Q: What does hybrid DFT (HSE06) give for the (10-10) surface of NbCo (P63/mmc) (12.9 Å film)?
A: The E_vac − E_F is 4.37 eV.